Simulation summary

C15 TaV2 by vdW-DF2 -> spin moment of Ta 0.00 μB, spin moment of V 0.00 μB
C14 TaMn2 by revTPSS -> spin moment of Ta 0.03 μB, spin moment of Mn 1.08 μB